Compound & Case & Theory & Maximum bond angle θ(F-Mo-O) [°] \\
\hline
gaseous MoF4(OH)⁻ & triplet, anion of: tetrafluoro(hydroxo)molybdenum & ωB97X-D3(BJ) & 119 \\